Calculated properties

optPBE-vdW predicts that GeSSe₃Sn [P2₁/m, No. 11] (+1.5% (100) biaxial strain) has an elastic strain energy of 4.085 meV/atom and a mean biaxial stress (tension positive) of 1.691 GPa.